Computed values

a mean-field microkinetic model on rev-vdW-DF2 (worse than guessing on published processes) predicts that Rh thermal ALD process [RhCl(CO)2]2/O3/H2 on Rh(211) (doses: 10 Pa for 2 s then 100 Pa for 10 s then 100 Pa for 10 s, with 5 s purges) (remark: this model missed its lab check; every site acts as a step edge in the model; the model has no sink for the precursor's carbon, so any that stays limits growth; by-products leave only because the model's crowding weakens their binding; self-limited growth) has a net per-cycle Rh growth at 100 °C of 5.1 atoms/nm² and a net per-cycle Rh growth at 200 °C of 6.4 atoms/nm².